Computed values

Within r²SCAN+rVV10//rev-vdW-DF2, MoO(OH)I2_ads on molybdenum (110) (remark: the same calculation in rev-vdW-DF2 missed its lab check) is found to have a formation energy (against Mo(s), HI(g), H2O(g) and H2(g)) of -7.03 eV. Within HISS, a self-trapped hole center in a-InGaZnO4 (peroxide configuration, q = +2) (on atoms within a few Å of an O site at the top of the valence band, originally bonded to Zn at 1.87 Å, Zn at 1.90 Å, In at 2.06 Å, Fermi level at the conduction band minimum, against the perfect film) (remark: a learned potential made the glass; not checked against measurements, and a related check on crystals missed; one site in one model) is found to have a formation energy (charge +2) of 4.76 eV. Within r²SCAN+rVV10//rev-vdW-DF2, CH2 adsorbed on Si/Ti-terminated C54-TiSi2(131) (axes a < b < c) (remark: the same calculation in rev-vdW-DF2 missed its lab check) is found to have a formation energy (against CH4(g) and H2(g)) of 0.39 eV. O2 as a molecular interstitial in an amorphous oxide with cation composition Ga:Zn = 1:2 (at a site beside a void where it rests at charge 0 as a triplet O2 molecule, with O bonded to no metal, and O bonded to no metal, Fermi level at the conduction band minimum, against O2 gas) was studied in HSE06 (remark: a learned potential made the glass; not checked against measurements, and a related check on crystals missed; without dispersion; one site in one model), where its formation energy (charge 0) equals 0.32 eV. Within HSE06, nitrogen incorporated in place of oxygen in the amorphous Ga2O3 network (mean over sites, Fermi level at the conduction band minimum, against ½N2 and ½O2) (remark: a learned potential made the glass; not checked against measurements, and a related check on crystals missed) is found to have a formation energy (charge +1) of 6.31 eV and a formation energy (charge -1) of 3.17 eV. nitrogen incorporated in place of oxygen in an amorphous oxide of In, Ga and Zn in the atomic ratio 1:2:1 (at an O site originally bonded to Ga at 1.85 Å, Ga at 1.86 Å, In at 2.22 Å, Fermi level at the conduction band minimum, against ½N2 and ½O2) was studied in DD-PBE0 (remark: a learned potential made the glass; not checked against measurements, and a related check on crystals missed; a single hole may be bound too weakly; one site in one model), where its formation energy (charge 0) equals 4.61 eV. P2 adsorbed on Al/Ni-terminated NiAl(110) was studied in RPBE//rev-vdW-DF2 (remark: the same calculation in rev-vdW-DF2 missed its lab check; some starts fell apart, so it may be short-lived), where its formation energy (against PH3(g) and H2(g)) equals -0.90 eV. Al(CH3)_ads on rhodium (111) was studied in optB88-vdW//rev-vdW-DF2 (remark: the same calculation in rev-vdW-DF2 missed its lab check), where its formation energy (against Al(s), CH4(g) and H2(g)) equals -1.46 eV. Within HSE06, interstitial oxygen in amorphous indium zinc oxide (In:Zn = 2:1) (at a site where it rests at charge 0 as a peroxide ion, with O bonded to In at 2.17 Å, In at 2.18 Å, and O bonded to In at 2.14 Å, In at 2.26 Å, Fermi level at the conduction band minimum, against ½O2) (remark: a learned potential made the glass; not checked against measurements, and a related check on crystals missed; one site in one model) is found to have a formation energy (charge 0) of 0.77 eV and a formation energy (charge -2) of -0.41 eV. Within r²SCAN, a substitutional nitrogen impurity (N_O) in an amorphous oxide of In and Ga in the atomic ratio 1:1 (at an O site originally bonded to Ga at 1.84 Å, Ga at 1.86 Å, In at 2.08 Å, Fermi level at the conduction band minimum, against ½N2 and ½O2) (remark: a learned potential made the glass; not checked against measurements, and a related check on crystals missed; one site in one model) is found to have a formation energy (charge +1) of 4.92 eV and a formation energy (charge -1) of 4.38 eV. Within RPBE//rev-vdW-DF2, cyclic C(C(CH2)(CH3))CH(O)CHC(CH2)CHCH adsorbed on Ru(0001) (remark: the same calculation in rev-vdW-DF2 missed its lab check) is found to have a formation energy (against CH4(g), H2O(g) and H2(g)) of 11.70 eV. BO adsorbate on Ni-terminated δ-Ni2Si(100) (lattice axes b < a < c) was studied in r²SCAN+rVV10//rev-vdW-DF2 (remark: the same calculation in rev-vdW-DF2 missed its lab check), where its formation energy (against BH3(g), H2O(g) and H2(g)) equals -2.21 eV. Within optB88-vdW//rev-vdW-DF2, Mo(N(CH3)2)4(NH2) adsorbed on Mo/N-terminated β-Mo2N(001) (remark: the same calculation in rev-vdW-DF2 missed its lab check) is found to have a formation energy (against Mo(s), CH4(g), NH3(g) and H2(g)) of 3.52 eV. Within HSE06 (relaxed in HSE06), N2 as a molecular interstitial in an amorphous oxide with cation composition In:Zn = 5:1 (at a site beside a void where it rests at charge 0 as an N2 molecule, with N bonded to no metal, and N bonded to In at 2.61 Å, Fermi level at the conduction band minimum, against N2 gas) (remark: a learned potential made the glass; not checked against measurements; without dispersion; one site in one model) is found to have a formation energy (charge 0) of 1.24 eV. Mo(CH3C(CH2)(CH3)N)((CH3)3CN) adsorbed on Si-terminated tetragonal MoSi2(112) was studied in optB88-vdW//rev-vdW-DF2 (remark: the same calculation in rev-vdW-DF2 missed its lab check), where its formation energy (against Mo(s), CH4(g), NH3(g) and H2(g)) equals 3.77 eV. Within rev-vdW-DF2, SiN(CH3)2 adsorbed on Si-terminated MnP-type RhSi(011) (axes b < a < c) (remark: this method missed its lab check) is found to have a formation energy (against CH4(g), NH3(g), SiH4(g) and H2(g)) of 0.29 eV. the self-trapped-hole peroxide state (q = +2) in a-In-Ga-Zn-O with In:Ga:Zn = 5:1:6 (on atoms within a few Å of an O site at the top of the valence band, originally bonded to Zn at 1.87 Å, Zn at 1.87 Å, Zn at 1.93 Å, Fermi level at the conduction band minimum, against the perfect film) was studied in DD-PBE0 (remark: a learned potential made the glass; not checked against measurements, and a related check on crystals missed; one site in one model), where its formation energy (charge +2) equals 3.51 eV. TiF adsorbed on Al-terminated γ-TiAl(110) was studied in RPBE//rev-vdW-DF2 (remark: the same calculation in rev-vdW-DF2 missed its lab check; may include the slab's own magnetism), where its formation energy (against Ti(s), HF(g) and H2(g)) equals -1.65 eV. Within HSE06, nitrogen incorporated in place of oxygen in an amorphous oxide of In, Ga and Zn in the atomic ratio 4:1:1 (at an O site originally bonded to Ga at 2.07 Å, In at 2.18 Å, In at 2.19 Å, In at 2.20 Å, Fermi level at the conduction band minimum, against ½N2 and ½O2) (remark: a learned potential made the glass; not checked against measurements, and a related check on crystals missed; one site in one model) is found to have a formation energy (charge +1) of 5.54 eV and a formation energy (charge -1) of 4.61 eV. CH3CHCHC on Ni/Si-terminated NiSi(111) was studied in r²SCAN+rVV10//rev-vdW-DF2 (remark: the same calculation in rev-vdW-DF2 missed its lab check), where its formation energy (against CH4(g) and H2(g)) equals 3.90 eV. OH_ads on iridium (111) was studied in RPBE//rev-vdW-DF2 (remark: the same calculation in rev-vdW-DF2 missed its lab check), where its formation energy (against H2O(g) and H2(g)) equals 0.67 eV. Within rev-vdW-DF2, Ti(C2H5)(CH3)Cl2 adsorbed on Al-terminated Al3Ti(110) (remark: this method missed its lab check) is found to have a formation energy (against Ti(s), CH4(g), HCl(g) and H2(g)) of -2.45 eV. SiIOH adspecies on the Si termination of tetragonal WSi2(112) was studied in rev-vdW-DF2 (remark: this method missed its lab check), where its formation energy (against H2O(g), SiH4(g), HI(g) and H2(g)) equals -2.39 eV. TaCp adsorbed on Al-terminated Al3Ta(110) was studied in RPBE//rev-vdW-DF2 (remark: the same calculation in rev-vdW-DF2 missed its lab check), where its formation energy (against Ta(s), CH4(g) and H2(g)) equals 6.01 eV.